Within r²SCAN + transition-state theory, a substitutional fluorine impurity (F_O) in an amorphous oxide of In and Ga in the atomic ratio 1:5 (mean value over the sites) (remark: a learned potential made the glass; not checked against measurements; a lower hop is often missed; one hop doesn't show how mobile it is) is found to have a log10 of the lowest-barrier hop rate per second, charge +1, F moving to another site, at 100 °C of -5.0, a log10 of the lowest-barrier hop rate per second, charge +1, F moving to another site, at 250 °C of 0.1 and a log10 of the lowest-barrier hop rate per second, charge +1, F moving to another site, at 400 °C of 3.0.
The etch step (*Ge)SiI3 → *GeI + SiI2(g) (SiI2 leaving) on Ge(111) with a single hydrogen atom chemisorbed on each first-layer germanium atom (computational cell spanning 1.25 nm² in the surface plane) was studied in r²SCAN+rVV10, where its change in outward dipole moment per cell after the reaction step and removal of any gaseous product, relative to the surface before the step equals -0.03 e Å.
Hf at the Σ7 (321)[-111] symmetric tilt grain boundary in bcc Mo (substituting for Mo 3.3 Å from the boundary plane, one solute atom per 0.93 nm²) was studied in r²SCAN (remark: this method missed its lab check), where its segregation energy from substitutional solution in bulk molybdenum (negative when the solute is bound) equals 0.12 eV.
Within r²SCAN, an In atom (bonded to 4 O; 3.86 Å from the defect) at an O vacancy holding two H (charge 0; as two H on metals; the missing O was bonded to 3 In and 1 Zn; nearest metals In at 2.0 Å, Zn at 2.1 Å, In at 2.2 Å, In at 2.3 Å and Zn at 3.6 Å) in amorphous oxide with a metal composition of In:Ga:Zn = 2:1:2 (remark: such values missed their lab check, which had only other elements; a learned potential made the glass) is found to have a C_Q(¹¹⁵In) of -224 MHz and an asymmetry parameter of the nuclear quadrupole interaction of 0.87.
Within optB88-vdW//rev-vdW-DF2, the reaction CH* → C* + H* on Al-terminated D023-ZrAl3(110) (remark: the same calculation in rev-vdW-DF2 missed its lab check; the surface itself rearranges) is found to have an E_TS − E_IS, with the adsorbed reactant as initial state of 1.62 eV.
Within HSE06-D3(BJ)//r²SCAN+rVV10, the reaction O-SiI3* + H2O → O-SiI2(OH)* + HI (co-reactant's ligand exchange; following O-H* + SiI4 → O-SiI3* + HI; the grafted Si is bonded to one O of the surface) on α-cristobalite SiO2(101) with a single-silanol density of 4.9 nm⁻² (calculated in a cell of 1.63 square nanometers) (remark: not checked against measurements) is found to have an energy of adsorption of the unreacted species (exothermic taken as negative) of -0.75 eV, a final-state energy with the by-product desorbed, referenced to the isolated reactants of -0.26 eV, a reaction energy from separated reactants to separated products at the most favorable site found of -0.38 eV, a reaction energy ΔE from non-interacting reactants to adsorbed products, desorption not included of -0.85 eV and an energy change on desorption of the product molecule (adsorbed → gas) of 0.60 eV.
a single Re adatom on bare GaN(10-10) was studied in HSE06+D3(BJ)//r²SCAN+rVV10 (remark: the same calculation in r2SCAN+rVV10 missed its lab check on metal adatoms; the adatom is metastable, as it's lower once it enters or rearranges the surface), where its E_b of the adatom relative to the free atom (negative = bound) equals -2.859 eV.
Si2H6* + I* → SiH3SiH2* + HI* on NbSi2(10-12) (Si termination, precovered with 5.2 I per nm²) (1.53 nm² of surface per periodic cell) was studied in RPBE//rev-vdW-DF2 (remark: the surface itself rearranges; an adsorbed state may be short-lived; the barrier may be too high, as the path starts above the reactants' lowest state; the layer rearranges into a higher form than its reference, and a lower one may exist), where its activation energy relative to the separately adsorbed reactants equals 3.52 eV.
Within r²SCAN-D4//rev-vdW-DF2, the sublimation Al2(NHtBu)2(NMe2)4(s) → Al2(NHtBu)2(NMe2)4(g) (molecular solid, space group: P21/c, formula units per primitive cell: 2) (remark: the same calculation in rev-vdW-DF2 missed its lab check on differences between like compounds) is found to have a latent heat of sublimation at 298 K of 117.5 kJ/mol.
Within RPBE on rescaled r²SCAN geometries, a free-standing [110] nanowire (d = 0.64 nm) of cubic Mo3Si (space group Pm-3n) (Mo11Si4 per period, 15 atoms in total) (remark: this method missed its lab check on elements' work functions) is found to have a work function Φ of 3.59 eV.
A Ga atom (neighbours O at 1.81, 1.83, 1.83 and 1.84 Å; nearest metal In at 2.94 Å; 3.94 Å from the defect) at an O vacancy (charge +2; the missing O was bonded to 1 In and 2 Ga; nearest metals Ga at 2.2 Å, In at 2.2 Å, Ga at 2.8 Å, Zn at 3.0 Å and In at 3.1 Å) in amorphous In-Ga-Zn oxide (In:Ga:Zn = 2:3:1) was studied in HSE06 on r²SCAN geometries (remark: such values missed their lab check; a learned potential made the glass), where its ⁷¹Ga quadrupole coupling C_Q (eQV_zz/h) equals -15.9 MHz and its asymmetry parameter of the nuclear quadrupole interaction equals 0.52.
A Zn_Ti center in tetragonal Ti2N (space group P4_2/mnm) was studied in optB86b-vdW on r²SCAN geometries (remark: not checked against measurements), where its Zn impurity formation energy, referenced to bulk Zn and bulk Ti equals 3.17 eV.
Within HSE, the Mg_C-Ge_C complex in cubic C (space group Fd-3m) (charge -1, spin 1/2, about Cs symmetry, nucleus: C with 3 C at 1.45 to 1.53 Å and 1 Mg at 1.84 Å, 2.25 Å from the atom with the most spin) is found to have a smallest-magnitude principal value of the ¹³C hyperfine tensor of 90.7 MHz, an intermediate-magnitude principal value of the ¹³C hyperfine tensor of 91.8 MHz, a largest-magnitude principal component of the carbon-13 HFC tensor of 210 MHz and a core polarisation term of the ¹³C isotropic HFCC of -46.8 MHz.
Within r²SCAN, a Si_C center in zinc blende SiC (spin-polarized, total moment 1 μB at charge state +1 and 0 μB at charge state 0) (remark: this method missed its lab check) is found to have a transition level ε(0/+) measured from the VBM of 0.10 eV and a transition level ε(0/+) measured down from the CBM of 1.62 eV.
Within rev-vdW-DF2, adsorbed CH2CHNCH on Al-terminated NiAl(100) is found to have a minimum bond length from adsorbed-species carbon to surface aluminum of 2.00 Å, a minimum bond length from adsorbed-species nitrogen to surface aluminum of 1.97 Å, a longest C–H bond in the adsorbed species of 1.10 Å, a longest C–N bond in the adsorbed species of 1.48 Å and a d_C–C of the adsorbed species of 1.41 Å.
An I atom (bonded to Si, and to Ru of the surface; one of 3 alike) of intact adsorbed SiI4 on O(2×2)/Ru(0001) surface with hcp-site O at 1/4 ML coverage (surface coverage 0.99 nm⁻²) was studied in RPBE ΔSCF on r²SCAN+rVV10 geometries (remark: not checked against measurements; at best metastable, as a reacted form is lower), where its ΔBE(I 3d5/2) vs. I bonded to Si in SiI4(g) (adsorbate-free surface work function Φ added) equals -1.67 eV.
Within rev-vdW-DF2//r²SCAN+rVV10, the reaction Si-H* + Ti(NMe2)4 → Si-Ti(NMe2)3* + HNMe2 (ligand exchange on a hydrogen-ended surface) on Si(111) with all top-layer Si atoms singly H-terminated (calculated in a cell of 1.15 square nanometers) (remark: not checked against measurements) is found to have an energy of adsorption of the unreacted species (exothermic taken as negative) of -0.57 eV and a final-state energy with the by-product desorbed, referenced to the isolated reactants of -0.03 eV.
Within HSE, the Zr_Hf-La_Hf complex in baddeleyite-type HfO2 (spin-polarized, total moment 3 μB at charge state +2 and 2 μB at charge state +1) (remark: from an extrapolated curve; such values missed their lab check) is found to have a relaxation energy in charge state +2, from the equilibrium geometry of charge state +1 of 1.02 eV and a S_HR in charge state +2, from the geometry of charge state +1 of 33.
Within r²SCAN, a single O atom inserted into amorphous Ru46W28N26 (in one cell, at the highest saddle of the easiest endless path, with nearby atoms W 1.95, Ru 1.98, Ru 2.00 Å away) (remark: a learned potential made the glass; no mode is imaginary here, as the unstable one also moves the host) is found to have a lowest of the three O vibrational frequencies with host atoms fixed of 235 cm-1, a middle of the three O normal-mode frequencies in a rigid host of 562 cm-1 and a wavenumber of the highest of three localised oxygen modes in a rigid host of 674 cm-1.
Within HSE06 on r²SCAN geometries, an O atom (bonded to 1 Ga and 2 Zn at 1.81 to 1.98 Å) (the lower in coupling of 2 such) in amorphous Ga-Zn oxide (Ga:Zn = 1:2) (defect-free, quenched sample 4) (remark: such values missed their lab check; a learned potential made the glass) is found to have a C_Q (e²qQ/h) of ¹⁷O of 4.75 MHz.
Within r²SCAN, zinc-blende-type AlN alloyed with Li and Hf at cation fractions of 8.33% and 16.7%, respectively (unstressed, disorder represented by a single Al36Hf8Li4N48 quasirandom cell) (remark: not checked against measurements) is found to have a lattice constant a of 4.484 Å.
Within r²SCAN on r²SCAN+rVV10 geometries, the reaction Si-N + H2 → Si-H + H-N of one molecule with one Si-N bond in amorphous-phase Si4O5N2 (minimum encountered when sampling such bonds) (remark: barely checked against measurements; a learned potential made the glass; probably about 0.2 eV too low, to judge by coupled cluster on molecules) is found to have a TS energy (relative to the isolated molecule and bare glass) of 1.32 eV.
Within PBEsol on r²SCAN geometries, niobium diffusion via vacancies in tetragonal Al3Ru2 (space group I4/mmm) (replacing aluminum, with an aluminum-site vacancy as its partner) (remark: not checked against measurements; a lower, disordered structure isn't counted; an upper bound; activation energies built on it missed their lab check) is found to have a migration barrier within the (001) plane of 1.18 eV, an upper-bound activation energy for migration in three dimensions of 3.88 eV and a maximum saddle-point energy of the dopant-moving jumps, with the lowest dopant–vacancy pair as zero of 1.07 eV.
Within HISS + transition-state theory with r²SCAN prefactors, hydrogen interstitial (H_i) in a-In-Sn-Zn-O with In:Sn:Zn = 1:1:1 (remark: a learned potential made the glass; the activation energy is too high, to judge by measurements on In-Ga-Zn oxides) is found to have a SD over samples of the activation energy for defect diffusion (charge +1, 100–400 °C) of 0.25 eV.